DFT results

| Crystal | Symmetry | Case | Method | Remark | Peak thermoelectric power factor per relaxation time at 300 K [×10¹⁰ W/(m K² s)] | Peak thermoelectric power factor per relaxation time at 600 K [×10¹⁰ W/(m K² s)] | Peak thermoelectric power factor per relaxation time at 900 K [×10¹⁰ W/(m K² s)] |
|---|---|---|---|---|---|---|---|
| orthorhombic RbBF4 | Pnma | holes | r²SCAN+SOC | The holes are so heavy that they may hop rather than move in bands, which the calculation assumes | 3.4 | 3.6 | 3.2 |
| SrSc2O4 | Pnma | holes | HSE06+SOC | - | 14 | 27 | 34 |